Simulation summary

According to GGA-PBEsol, CsSnFBr2 (P21/m) has an effective mass of electrons of 0.48 m_e.

According to DFT-LDA, the (100) surface plane of monoclinic MgCoZn12 (C2/m) (10.4 Å slab) has a workfunction of 3.51 eV.

At the DFT-LDA level, the (010) surface plane of orthorhombic Ag2GeSbS4 (Pmn21) (12.0 Å slab) (remark: doubtful) shows a workfunction of 5.14 eV.

At the HSE level, the (010) surface of Y6Bi3TeSe2 (C2/m) (12.8 Å film) shows a workfunction of 3.18 eV.

According to HISS, the (11-20) surface plane of rhombohedral HfAuN (R-3m) (10.5 Å slab) has an E_vac − E_CBM of 3.67 eV.

At the SevenNet-0 (machine-learned potential) level, the (001) surface of EuIn2Ir4Ge4 (I-42m) (8.7 Å film) shows a surface formation energy of 0.76 J m⁻².

At the DFT-LDA level, neutral antisite Bi on the Te sublattice (Bi_Te) (next to 2 Bi and 1 Sb) in a sheet of Bi2Sb2S3Te3 (20-atom simulation cell) (remark: doubtful) shows a workfunction of 5.30 eV.

According to HISS, a (101) film of LaSc5Zn4 (thickness ≈ 10 Å, indices referred to the ordered cell, Hf substituted for the outermost Sc) has a calculated band gap of 0.00 eV.

According to DFT-LDA, the (11-20) surface plane of trigonal Nb3VN4 (P3m1) (7.8 Å slab) has a density of electronic states g(E) within roughly 0.2 eV on either side of the Fermi level of 0.444 states/eV per atom.

According to r2SCAN-L, tetragonal IrRh6Zn (P4/mmm) has a density of electronic states g(E) within roughly 0.4 eV on either side of the Fermi level of 1.078 states/eV per atom.

According to HSE06+D3(BJ), a neutral Sb vacancy defect (v_Sb) (site 4 of 5) in trigonal InSb5Te9 (P3m1) (45-atom cell, μ_i = μ_i(pure element)) (remark: doubtful: it includes the strain energy of another functional's geometry) has a defect formation energy of 2.43 eV.

At the DFT-LDA level, the (110) surface of TaRu2Fe (Fm-3m) (6.5 Å film) shows a magnetic moment per atom of 0.89 μB per atom.

At the r²SCAN level, the (110) surface plane of L10 FeNi (P4/mmm) (7.0 Å slab) shows a magnetic moment per atom of 1.82 μB per atom.

According to r2SCAN+rVV10, Bi substituting for Se (site 4 of 4) in Pt4SSe4Te3 (P1) (1 in 8) (remark: doubtful: it includes the strain energy of another functional's geometry) has a substitution energy E_sub of 0.27 eV.

At the r²SCAN level, Hg at the Al position (Hg_Al) (next to 6 Al and 6 Nb) in trigonal HfNb7Al2C6 (P3m1) (12.5% Hg doping) shows a density of electronic states g(E) within roughly 0.4 eV on either side of the Fermi level of 0.220 states/eV per atom.

At the r²SCAN level, a (101) film of Pd2AgCu3 (approximately 8 Å thick, {310} in cubic notation) shows a workfunction of 4.46 eV.